{"formula": "intermetallic Mg₃Ni₂IrIn₃", "sg": "No. 189", "xc": "r2SCAN meta-GGA", "magnitude of the Ni quadrupole coupling constant [MHz]": 6.73, "Ni NQR frequency ν_NQR (highest line) [MHz]": 3.37, "Vzz at the In nucleus [×10²¹ V/m²]": 6.39, "asymmetry parameter η of the In EFG tensor": 0.36, "magnitude of the In quadrupole coupling constant [MHz]": 119, "In NQR frequency ν_NQR (highest line) [MHz]": 19.7}
{"formula": "manganese palladium oxide (Mn₂PdO₆)", "sg": "No. 12", "xc": "HSE06 hybrid DFT", "magnitude of the largest Mn magnetic moment within atomic spheres [μB]": 2.71}
{"formula": "titanium tantalum telluride (Ti₂TaTe₆)", "sg": "No. 12", "xc": "r2SCAN+rVV10", "theoretical bandgap [eV]": 0.0}
{"formula": "La2Co2Si", "sg": "R-3m", "xc": "r2SCAN+rVV10", "remark": "elastically unstable", "volumetric mass density [g/cm^3]": 6.26}
{"formula": "Y2MnIr3", "sg": "R-3m", "xc": "r2SCAN meta-GGA", "⟨q_Bader⟩(Y) [e]": 1.67, "⟨q_Bader⟩(Mn) [e]": 0.52, "⟨q_Bader⟩(Ir) [e]": -1.29}
{"formula": "intermetallic Sc₂TiZn₆", "sg": "No. 191", "xc": "r2SCAN meta-GGA", "G-modulus [GPa]": 64.3, "E [GPa]": 157, "Poisson ratio (ν)": 0.22, "volumetric mass density [g/cm^3]": 5.99, "hydrostatic bulk modulus [GPa]": 91.0, "universal anisotropy": 0.23}
{"formula": "C₂₈H₃₂N₆", "sg": "No. 2", "xc": "r2SCAN+rVV10", "⟨q_Bader⟩(C) [e]": 0.21, "⟨q_Bader⟩(H) [e]": 0.04, "⟨q_Bader⟩(N) [e]": -1.22}
{"formula": "MnFeZn2", "sg": "I4/mmm", "xc": "r2SCAN meta-GGA", "resistivity × MFP, worst axis [×10⁻¹⁶ Ω m²]": 9.82, "current spin polarization [%]": 49}